Calculated properties

1. alpha-quartz silicon dioxide (P3221, trigonal), lithium interstitial complexed with aluminum replacing silicon, charge -1, spin 1/2, about C1 symmetry, nucleus: Al with 4 O at 1.70 to 1.76 Å and 1 Li at 2.56 Å, part of the defect, 5.06 Å from the atom with the most spin: HSE (remark: this charge is never the stable one) atomic spin population (Voronoi partitioning) 0.000 electrons